Calculated properties

Formula  Space group  Case  Theory  Computed band gap [eV]
Ta₂WS₅Se  Cm, #8  freestanding sheet, 1L  rVV10  0.00